First-principles data

elementary reaction SiH₃Cl* → SiH₃* + Cl* on the Si-terminated (111) surface of C54-phase TiSi₂ at a preadsorbed I coverage of 5.9 nm⁻², 1.36 nm² surface supercell by harmonic transition-state theory on RPBE//rev-vdW-DF2 (remark: the surface itself rearranges; the layer has a lower arrangement that the search missed; the path may rise further; only an estimate, as no saddle converged) → log10 of the reverse reaction rate per site in s⁻¹ at unit coverages and 300 °C 8.1
surface step Rh(hfac)* + O* → Rh(CF₃C(O)CC(CF₃)O)* + OH* on Rh(100), hfac: hexafluoroacetylacetonate by harmonic transition-state theory on r2SCAN+rVV10//rev-vdW-DF2 (remark: the same calculation in rev-vdW-DF2 missed its lab check on barriers; a bond is so stretched that an adsorbate may be little more than its pieces; a ligand is bound by another atom than usual; the barrier may be too low, as DFT didn't follow the whole path) → log10 of the reverse reaction rate per site in s⁻¹ at unit coverages and 300 °C 0.1
elementary step RuO(CHD)* → RuO* + CHD* over Ru(0001), chd: 1,3-cyclohexadiene by harmonic transition-state theory on optB88-vdW//rev-vdW-DF2 (remark: the same calculation in rev-vdW-DF2 missed its lab check on barriers; the barrier may be too low, as DFT didn't follow the whole path) → log10 of the reverse reaction rate per site in s⁻¹ at unit coverages and 300 °C 6.0
reaction Al(CH3)2(Cp)* → Al(CH3)2* + (Cp)* on Al-terminated Ni2Al3(10-11) by harmonic transition-state theory on RPBE//rev-vdW-DF2 → log10 of the reverse reaction rate per site in s⁻¹ at unit coverages and 300 °C 6.1, common logarithm of the reaction probability per molecule striking the surface from the gas at 300 °C -3.4